First-principles data

Task: estimate the hybrid DFT (HSE06) result for the (100) surface of Cu3In (I4/mmm) (3.8 Å film).
Answer: work function 4.2 eV

Task: estimate the HSE12s result for the (0001) Mo2Ti3 surface (R-3m) (9.1 Å thin film).
Answer: work function 3.6 eV

Q: What does rVV10 give for a nanosheet of HfS2Se2V?
A: The work function is 5.7 eV.

Task: estimate the hybrid DFT (HSE06) result for a (11-20) film of MgSc2Au4In (about 12 Å thick ({110} on the underlying cubic axes), with Ga for the outermost In).
Answer: work function 4.0 eV

Task: estimate the HSEsol result for the (100) MoNb surface (P4/nmm) (9.0 Å thin film).
Answer: work function 4.5 eV

Q: What does OFR2 give for the (001) surface of VNiGe (Pnma) (10.5 Å film)?
A: The work function is 4.4 eV.

Task: estimate the BEEF-vdW result for the (100) Cu2Ge2U surface (I4/mmm) (6.0 Å thin film).
Answer: work function 4.3 eV

Q: What does DFT-LDA give for the (0001) Sn2V surface (P6222) (12.1 Å thin film) (remark: doubtful)?
A: The work function is 4.4 eV.

Q: What does BLYP give for the (110) Fe2MnNi3 surface (Amm2) (3.7 Å thin film)?
A: The work function is 3.4 eV.

Task: estimate the r2SCAN+SOC result for the (110) surface of CaYAuGe (F-43m) (10.1 Å film).
Answer: work function 3.3 eV

Task: estimate the DFT (PBEsol) result for a (11-20)-oriented slab of CuIn2Ni2 (ca. 8 Å thick, in the ordered crystal's own setting).
Answer: work function 4.5 eV

Task: estimate the DFT (PBEsol) result for the (100) AgGa2Pt2 surface (P4/mbm) (7.4 Å thin film).
Answer: work function 5.0 eV

Q: What does DFT (r2SCAN) give for the (10-11) Al6La2PtSi4 surface (R-3m) (3.6 Å thin film)?
A: The work function is 4.1 eV.

Q: What does DFT (r2SCAN) give for the (100) chromium monosilicide surface (P4/nmm) (10.5 Å thin film) (remark: doubtful)?
A: The work function is 4.7 eV.
Experiment gives CrSi (P213) a work function of 3.47 eV (298 K).

Q: What does N12 give for the (100) AsSc5Se5 surface (C2/m) (5.7 Å thin film)?
A: The work function is 3.6 eV.

Q: What does r2SCAN+rVV10 give for the (11-20) CoMoRu2 surface (P-6m2) (4.0 Å thin film)?
A: The work function is 4.2 eV.